MgAuZn$_{3}$ (P2$_{1}$/m, No. 11) by DFT (r2SCAN) → ε$_{2}$ at 3 eV excluding the intraband (Drude) term 9.4, ε$_{2}$ at 5 eV excluding the intraband (Drude) term 3.0
MgTi$_{4}$Ni$_{5}$ (P4/mmm, No. 123) by DFT (r2SCAN) → ε$_{2}$ at 0.5 eV excluding the intraband (Drude) term 75, ε$_{2}$ at 0.75 eV excluding the intraband (Drude) term 34, ε$_{2}$ at 1 eV excluding the intraband (Drude) term 22, ε$_{2}$ at 1.25 eV excluding the intraband (Drude) term 17, ε$_{2}$ at 1.5 eV excluding the intraband (Drude) term 11, ε$_{2}$ at 2 eV excluding the intraband (Drude) term 9.0
NbPd$_{6}$In (P4/mmm, No. 123) by DFT (r2SCAN) → ε$_{2}$ at 3 eV excluding the intraband (Drude) term 18, ε$_{2}$ at 5 eV excluding the intraband (Drude) term 6.9
Zr3TaC4 (Pm-3m) by DFT (r2SCAN) → ε$_{2}$ at 0.5 eV excluding the intraband (Drude) term 14, ε$_{2}$ at 0.75 eV excluding the intraband (Drude) term 9.7, ε$_{2}$ at 1 eV excluding the intraband (Drude) term 7.0, ε$_{2}$ at 1.25 eV excluding the intraband (Drude) term 6.1, ε$_{2}$ at 1.5 eV excluding the intraband (Drude) term 6.5, ε$_{2}$ at 2 eV excluding the intraband (Drude) term 9.5